First-principles data

crystal & space group & theory & result \\
\hline
BaNi$_{2}$Ga$_{5}$ & Immm & DFT (r2SCAN) & magnetic moment per atom 0.00 Bohr magnetons per atom \\
MgIn$_{8}$ & I4/mmm & DFT (r2SCAN) & K$_{0}$ 44 GPa \\